Computed values

Compound	Space group	System	Functional	Remark	Result
amorphous HfO2 with a surface OH density of 6.7 nm⁻²	-	band of the Hf-Cl stretch of Cl bonded to Hf (mixed with the antisymmetric Hf-O stretch of OH bonded to two Hf; 2 modes per cell) at the reacting site before the step O-HfCl3* + H2O → O-HfCl2(OH)* + HCl (earlier: HfCl4 binds at O-H and loses Cl as HCl), cell area 1.2 nm²	rev-vdW-DF2	such values missed their lab check in r2SCAN+rVV10; one small patch, and a learned potential made the glass; less sure, as it couples to atoms that were held	intensity-weighted mean harmonic frequency 363 1/cm
hydroxylated (101) face of α-cristobalite SiO2 with 4.9 OH nm⁻² present as single silanols	-	band of the O-H stretch of weakly hydrogen-bonded OH bonded to Si (the lower in wavenumber of 2 such; one mode per cell) at the reacting site after the step Mg-O-H* + HfCl4 → Mg-O-HfCl3* + HCl (earlier: MgCp2 binds at O-H and loses Cp as CpH, then H2O replaces the grafted group's Cp with OH, releasing CpH), cell area 1.6 nm²	rev-vdW-DF2	such values missed their lab check in r2SCAN+rVV10; the product may have lower forms	wave number (harmonic) 3534 1/cm
bare Mo(110)	-	band of the symmetric stretch of H bonded to B and Mo (mixed with the antisymmetric stretch of H bonded to B and Mo; the 2nd highest in wavenumber of 3 such; one mode per cell) at the reacting site after the step BH3 → BH2* + H*, 1.1 nm² cell	r2SCAN+rVV10	such values missed their lab check in r2SCAN+rVV10; the product may have lower forms	wave number (harmonic) 2193 1/cm; harmonic frequency ω of the deuterated analog (D for H) 1585 1/cm
Si3N4(0001) (β phase, clean surface)	-	band of the rock of CH3 bonded to two Si (mixed with the umbrella of CH3 bonded to two Si; one mode per cell) at the reacting site after the step SiMe3(NMe2) → SiMe3* + NMe2*, cell area 1.5 nm²	rev-vdW-DF2	such values missed their lab check in r2SCAN+rVV10; the product may have lower forms	wave number (harmonic) 1119 1/cm
ZB InP	-	phosphorus-on-indium antisite neighboring beryllium substituting for indium, charge 0, Cs symmetry, local vibrational mode: the 5th highest of 13 found about its light atoms	r2SCAN	further local modes may be missing; may lie within the host's longitudinal optical band	wave number within the harmonic approximation 357 1/cm
bare Si(001) slab with the (2×1) reconstruction	-	band of the bend of GeH bonded to three Si (2 modes per cell) at the reacting site after the step NH3(g) → NH2* + H* (at neighbouring atoms of two dimers in one row (bare Ge and bare Ge)), cell area 2.4 nm²	rev-vdW-DF2	the product may have lower forms	intensity-weighted mean harmonic frequency 528 1/cm
amorphous InGaZnO4 with 6.9 OH per nm²	-	band of the wag of SiH2 bonded to two O (mixed with the Si-O stretch of OH bonded to Si; one mode per cell) at the reacting site after the step O-SiH3* + H2O → O-SiH2(OH)* + H2 (earlier: SiH3(NiPr2) binds at O-H and loses NiPr2 as HNiPr2), 1.2 nm² cell	r2SCAN+rVV10	such values missed their lab check in r2SCAN+rVV10; one small patch, and a learned potential made the glass; the product may have lower forms	wave number (harmonic) 942 1/cm
zinc-blende ZnS(110), with one H2S for each top Zn, a third of them split into SH and H	-	band of the S-H stretch of weakly hydrogen-bonded SH2 bonded to Zn (the higher in wavenumber of 2 such; one mode per cell) at the reacting site before the step S-H* + HfCl4 → S-HfCl3* + HCl, 1.2 nm² cell	rev-vdW-DF2	-	wave number (harmonic) 2305 1/cm
bare Ru(0001)	-	band of the wag of CH2 bonded to C and Ru (one mode per cell) at the reacting site after the step Pt(MeCp)Me3 → C9H15Pt* + H* (Pt(MeCp)Me3 dissociates at a C-H bond of the ring's methyl), 1.0 nm² cell	rev-vdW-DF2	such values missed their lab check in r2SCAN+rVV10; the product may have lower forms	wave number (harmonic) 913 1/cm
wurtzite GaN	P6_3mc, No. 186	lithium substituting for gallium neighboring boron substituting for gallium, charge -2, C1 symmetry, local vibrational mode: the highest of 8 found about its light atoms, mainly a stretch of N-B	RPBE at r2SCAN's lattice	further local modes may be missing	wave number within the harmonic approximation 855 1/cm
hydroxylated α-Al2O3(0001) surface with 15.3 bridging OH groups per nm²	-	band of the O-H stretch of hydrogen-bonded OH bonded to two Al (one mode per cell) at the reacting site after the step O-H* + SiH3(NSi2H6) → O-SiH3* + disilazane, cell area 1.4 nm²	rev-vdW-DF2	such values missed their lab check in r2SCAN+rVV10; the product may have lower forms	wave number (harmonic) 3642 1/cm